DFT results

| Formula | Symmetry | System | Theory | Remark | Result |
|---|---|---|---|---|---|
| CdFeSTe | Pmmm | - | PBE | - | net spin moment 0.00 μB/atom |
| Cd3ZnS4 | P3m1 | +2.4% biaxial strain in the (0001) plane | Stillinger-Weber (force field) | - | ΔE vs. the undeformed cell 12.01 meV/atom; average in-plane stress (σ$_{xx}$ + σ$_{yy}$)/2 (tensile > 0) 3.320 GPa |
| TeSe | P3$_{2}$21 | biaxial ε$_{∥}$ = -0.8%, (0001) plane | PBE+D3(BJ) | - | lowest ω$_{opt}$(Γ) (< 0 if imaginary) 40.84 cm-1 |
| PtSSe | - | two-dimensional structure, isotropic in-plane strain of +0.8% | rev-vdW-DF2 | without LO-TO splitting | highest-frequency Γ mode without LO–TO splitting 314 cm-1 |
| ZrBeSi | P6$_{3}$/mmc | biaxial ε$_{∥}$ = -3%, (11$\bar{2}$0) plane | PET-MAD-S 1.6 (machine-learned potential) | without LO-TO splitting | highest-frequency Γ mode without LO–TO splitting 742 cm-1 |
| ordered Ba$_{0.5}$Ca$_{0.5}$TiO$_{3}$ | Cm | - | SevenNet-l3i5 (machine-learned potential) | - | formation energy -3.09 eV/atom |
| Nb$_{2}$S$_{5}$ | P2/m | under 7.5 GPa pressure | PBEsol | - | density ρ 3.837 g/cm³; nearest-neighbor distance averaged over all atoms 2.233 Å; minimum nearest-neighbour distance for Nb 2.280 Å |
| FeNi2As2O9 | P1 | - | PBE+U | - | maximum atom-resolved spin moment 4.240 μ_B |